Simulation summary

With r2SCAN, we obtain for PtMnTi₂ (P4/mmm) a modulus of the manganese nuclear quadrupole coupling e²Qq/h of 12.0 MHz and a maximum manganese nuclear quadrupole resonance (NQR) frequency of 3.59 MHz.
Calculations on CuNi₆Ti (P4/mmm) with r2SCAN yield a modulus of the copper nuclear quadrupole coupling e²Qq/h of 2.38 MHz and a maximum copper nuclear quadrupole resonance (NQR) frequency of 1.19 MHz.
With r2SCAN, we obtain for GaPtV₂ (P4/mmm) a modulus of the gallium nuclear quadrupole coupling e²Qq/h of 18.5 MHz and a maximum gallium nuclear quadrupole resonance (NQR) frequency of 9.24 MHz.
With r2SCAN, we obtain for Al₃Ir₂NiZr₂Sc (Amm2) a modulus of the zirconium nuclear quadrupole coupling e²Qq/h of 26.0 MHz, a maximum zirconium nuclear quadrupole resonance (NQR) frequency of 7.34 MHz, an electric field gradient Vzz at Ni of 3.32 ×10²¹ V/m², a (Vxx − Vyy)/Vzz at the Ni site of 0.21, a modulus of the nickel nuclear quadrupole coupling e²Qq/h of 13.0 MHz and a maximum nickel nuclear quadrupole resonance (NQR) frequency of 6.56 MHz.
With r2SCAN+rVV10, we obtain for C₈H₅F₃OS (P2₁/c) a modulus of the sulfur nuclear quadrupole coupling e²Qq/h of 30.1 MHz and a maximum sulfur nuclear quadrupole resonance (NQR) frequency of 16.9 MHz.
Calculations on ScNaCs₂Sb₂ (Ibam) with r2SCAN+rVV10 yield a modulus of the sodium nuclear quadrupole coupling e²Qq/h of 2.03 MHz, a maximum sodium nuclear quadrupole resonance (NQR) frequency of 1.16 MHz, an electric field gradient Vzz at Sc of -2.08 ×10²¹ V/m², a (Vxx − Vyy)/Vzz at the Sc site of 0.40, a modulus of the scandium nuclear quadrupole coupling e²Qq/h of 11.1 MHz and a maximum scandium nuclear quadrupole resonance (NQR) frequency of 2.34 MHz.
With r2SCAN+rVV10, we obtain for RhBa₂SbN (P4/mmm) a modulus of the nitrogen nuclear quadrupole coupling e²Qq/h of 3.16 MHz and a maximum nitrogen nuclear quadrupole resonance (NQR) frequency of 2.37 MHz.
Calculations on MoGdB₄ (Pbam) with r2SCAN yield a modulus of the molybdenum nuclear quadrupole coupling e²Qq/h of 1.40 MHz and a maximum molybdenum nuclear quadrupole resonance (NQR) frequency of 0.407 MHz.
With r2SCAN+rVV10, we obtain for VSrRbSe₄ (P2₁/m) a modulus of the strontium nuclear quadrupole coupling e²Qq/h of 27.6 MHz, a maximum strontium nuclear quadrupole resonance (NQR) frequency of 4.41 MHz, an electric field gradient Vzz at V of -1.39 ×10²¹ V/m², a (Vxx − Vyy)/Vzz at the V site of 0.53, a modulus of the vanadium nuclear quadrupole coupling e²Qq/h of 1.75 MHz and a maximum vanadium nuclear quadrupole resonance (NQR) frequency of 0.363 MHz.
Calculations on C₅H₄INO (P2₁/c) with r2SCAN+rVV10 yield a modulus of the nitrogen nuclear quadrupole coupling e²Qq/h of 1.92 MHz, a maximum nitrogen nuclear quadrupole resonance (NQR) frequency of 1.73 MHz, an electric field gradient Vzz at I of 110 ×10²¹ V/m², a (Vxx − Vyy)/Vzz at the I site of 0.07, a modulus of the iodine nuclear quadrupole coupling e²Qq/h of 1836 MHz and a maximum iodine nuclear quadrupole resonance (NQR) frequency of 550 MHz.
With r2SCAN, we obtain for CuPdZr₂ (Amm2) a modulus of the copper nuclear quadrupole coupling e²Qq/h of 21.2 MHz and a maximum copper nuclear quadrupole resonance (NQR) frequency of 10.7 MHz.
With r2SCAN, we obtain for Al₂ZnCr (P4/mmm) a modulus of the zinc nuclear quadrupole coupling e²Qq/h of 6.14 MHz, a maximum zinc nuclear quadrupole resonance (NQR) frequency of 1.84 MHz, an electric field gradient Vzz at Al of 1.47 ×10²¹ V/m², a (Vxx − Vyy)/Vzz at the Al site of 0.40, a modulus of the aluminum nuclear quadrupole coupling e²Qq/h of 5.20 MHz and a maximum aluminum nuclear quadrupole resonance (NQR) frequency of 1.52 MHz.
With r2SCAN, we obtain for Ru₃YbB₂ (P6/mmm) a modulus of the boron nuclear quadrupole coupling e²Qq/h of 0.152 MHz and a maximum boron nuclear quadrupole resonance (NQR) frequency of 0.076 MHz.
With r2SCAN+U+rVV10, we obtain for Mo(SO4)2 (P-1) a modulus of the sulfur nuclear quadrupole coupling e²Qq/h of 9.32 MHz and a maximum sulfur nuclear quadrupole resonance (NQR) frequency of 4.75 MHz.
Calculations on Sc2NiCu (P4/mmm) with r2SCAN yield a modulus of the nickel nuclear quadrupole coupling e²Qq/h of 0.746 MHz, a maximum nickel nuclear quadrupole resonance (NQR) frequency of 0.373 MHz, an electric field gradient Vzz at Cu of -0.24 ×10²¹ V/m², a (Vxx − Vyy)/Vzz at the Cu site of 0.00, a modulus of the copper nuclear quadrupole coupling e²Qq/h of 1.27 MHz and a maximum copper nuclear quadrupole resonance (NQR) frequency of 0.636 MHz.
With r2SCAN, we obtain for Pr2Ni2In (P4/mbm) a modulus of the indium nuclear quadrupole coupling e²Qq/h of 118 MHz and a maximum indium nuclear quadrupole resonance (NQR) frequency of 19.6 MHz.
With r2SCAN+U, we obtain for RbCeNiF6 (P-31c) a modulus of the nickel nuclear quadrupole coupling e²Qq/h of 0.649 MHz, a maximum nickel nuclear quadrupole resonance (NQR) frequency of 0.325 MHz, an electric field gradient Vzz at F of 5.00 ×10²¹ V/m² and a (Vxx − Vyy)/Vzz at the F site of 0.32.
Calculations on C₁₃H₁₆FNO (P2₁) with r2SCAN+rVV10 yield a modulus of the nitrogen nuclear quadrupole coupling e²Qq/h of 3.48 MHz, a maximum nitrogen nuclear quadrupole resonance (NQR) frequency of 2.83 MHz, an electric field gradient Vzz at F of 27.3 ×10²¹ V/m² and a (Vxx − Vyy)/Vzz at the F site of 0.18.
With r2SCAN, we obtain for RuMgGe (Pnma) a modulus of the ruthenium nuclear quadrupole coupling e²Qq/h of 86.0 MHz, a maximum ruthenium nuclear quadrupole resonance (NQR) frequency of 25.5 MHz, an electric field gradient Vzz at Ge of 8.45 ×10²¹ V/m², a (Vxx − Vyy)/Vzz at the Ge site of 0.16, a modulus of the germanium nuclear quadrupole coupling e²Qq/h of 40.0 MHz and a maximum germanium nuclear quadrupole resonance (NQR) frequency of 6.66 MHz.
Calculations on Al₃CuNb₃Si₂ (P6̄2m) with r2SCAN yield a modulus of the copper nuclear quadrupole coupling e²Qq/h of 21.9 MHz, a maximum copper nuclear quadrupole resonance (NQR) frequency of 11.0 MHz, an electric field gradient Vzz at Al of -0.84 ×10²¹ V/m², a (Vxx − Vyy)/Vzz at the Al site of 0.04, a modulus of the aluminum nuclear quadrupole coupling e²Qq/h of 2.97 MHz and a maximum aluminum nuclear quadrupole resonance (NQR) frequency of 0.890 MHz.
With r2SCAN+rVV10, we obtain for Bi₂GaCa (P4/nmm) a modulus of the gallium nuclear quadrupole coupling e²Qq/h of 14.0 MHz and a maximum gallium nuclear quadrupole resonance (NQR) frequency of 7.01 MHz.
Calculations on MnPbAg₂F₈ (P2/m) with r2SCAN+U yield a modulus of the manganese nuclear quadrupole coupling e²Qq/h of 21.2 MHz and a maximum manganese nuclear quadrupole resonance (NQR) frequency of 6.02 MHz.
With r2SCAN, we obtain for BaZn2V2O8 (R-3) a modulus of the zinc nuclear quadrupole coupling e²Qq/h of 1.11 MHz, a maximum zinc nuclear quadrupole resonance (NQR) frequency of 0.333 MHz, an electric field gradient Vzz at V of -0.079 ×10²¹ V/m², a (Vxx − Vyy)/Vzz at the V site of 0.00, a modulus of the vanadium nuclear quadrupole coupling e²Qq/h of 0.100 MHz and a maximum vanadium nuclear quadrupole resonance (NQR) frequency of 0.021 MHz.
Calculations on ScK₂HBr₆ (P1̄) with r2SCAN+rVV10 yield a modulus of the scandium nuclear quadrupole coupling e²Qq/h of 14.7 MHz, a maximum scandium nuclear quadrupole resonance (NQR) frequency of 3.09 MHz, an electric field gradient Vzz at H of 0.42 ×10²¹ V/m², a (Vxx − Vyy)/Vzz at the H site of 0.16, a modulus of the hydrogen nuclear quadrupole coupling e²Qq/h of 0.029 MHz and a maximum hydrogen nuclear quadrupole resonance (NQR) frequency of 0.023 MHz.